formula & space group & system & method & remark & result \\
\hline
Hf2TiSnTe6S2 & P2/m & - & DFT (LDA) & - & density of states within about 0.4 eV of the Fermi level 0.390 states/eV per atom \\
NiCoTa$_{4}$ & F222, no. 22 & - & DFT (PBEsol) & - & density of states within about 0.4 eV of the Fermi level 0.898 states/eV per atom; energy relative to the Cmme order -2.388 meV/atom \\
PI$_{5}$ (phosphorus pentaiodide) & P4/nmm, no. 129 & at a pressure of 2 GPa & DFT (LDA) & doubtful & density of states within about 0.4 eV of the Fermi level 0.699 states/eV per atom \\
C14 Laves phase Cr$_{2}$Ti & - & -1% isotropic strain within the (0001) plane & HISS & - & density of states within about 0.4 eV of the Fermi level 0.409 states/eV per atom; energy relative to the unstrained cell 3.064 meV/atom; mean in-plane stress, positive in tension -3.624 GPa \\
Ni$_{7}$Co$_{5}$ & Cmmm, no. 65 & - & DFT (PBEsol) & - & density of states within about 0.4 eV of the Fermi level 1.158 states/eV per atom; spin polarisation near the Fermi level -65.31 %; shear modulus (Hill average) 121.2 GPa; Young's modulus (Hill average) 310.7 GPa; largest spin moment on one atom 1.738 μB; Poisson's ratio (Hill average) 0.281 \\
CoZrGe & Pnma, no. 62 & under uniaxial strain of +2% in the [010] direction, other dimensions fixed & DFT (PBEsol) & - & density of states within about 0.4 eV of the Fermi level 0.745 states/eV per atom; energy relative to the unstrained cell 5.132 meV/atom; uniaxial stress, positive in tension 5.179 GPa \\
Cr$_{10}$WRe & P$\bar{1}$, no. 2 & - & DFT (r2SCAN) & - & density of states within about 0.4 eV of the Fermi level 0.758 states/eV per atom \\
Ga$_{2}$B$_{4}$N$_{5}$Sb & P3m1, no. 156 & - & DFT (LDA) & - & density of states within about 0.4 eV of the Fermi level 0.191 states/eV per atom \\